First-principles data

formula  symmetry  case  theory  calculated minimum direct band gap [eV]  expt.
Cs2 I3 K1  P-3m1, no. 164  -  HSE06  4.799  -
zinc-blende MgSe  F-43m  -0.75% biaxial strain in the (110) plane  PBE0  4.293  unstrained MgSe (zinc blende, F-43m): band gap = 4.05 eV (300 K)
SrTeO4  R-3m  -  GW (G0W0 from HSE06)  3.236  -
Cs2SbOF5  I4mm  -  HSEsol  5.011  -